DFT results

* NbNiGe (P4/nmm): PET-OMat-S (machine-learned potential) lowest optical phonon at the zone centre (negative if imaginary) 106.0 cm⁻¹
* In2As (P63/mmc): hybrid DFT (HSE06) lowest optical phonon at the zone centre (negative if imaginary) -59.55 cm⁻¹
* lithium cadmium nitride Li₄CdN₂ (R-3m): DFT (PBEsol) lowest optical phonon at the zone centre (negative if imaginary) 154.3 cm⁻¹, mean electronic relative permittivity 6.847, mean lattice thermal conductivity at 300 K 5.843 W/(m K), lattice thermal conductivity across the c axis at 300 K 4.728 W/(m K), lattice thermal conductivity along the c axis at 300 K 8.073 W/(m K), mean lattice thermal conductivity at 300 K with a single isotope of each element 5.979 W/(m K)
* NbO₂F (Cc): HSE06+D3(BJ) lowest optical phonon at the zone centre (negative if imaginary) 67.16 cm⁻¹
* K₂GeSnBi₂ (P3m1): HISS lowest optical phonon at the zone centre (negative if imaginary) 26.27 cm⁻¹
* hafnium tantalum tungsten oxide HfTa₂WO₁₀ (P4mm), shear strain of +5.4% between the [110] and [001] directions: hybrid DFT (HSE06) lowest optical phonon at the zone centre (negative if imaginary) 48.06 cm⁻¹
* Rb₂NaAgTiTe₄ (C222): DFT (r2SCAN) lowest optical phonon at the zone centre (negative if imaginary) 15.20 cm⁻¹
* Al₃N₂Sb (P3m1), lattice parameters set to Al₃N₂As values: DFT (r2SCAN) lowest optical phonon at the zone centre (negative if imaginary) 65.89 cm⁻¹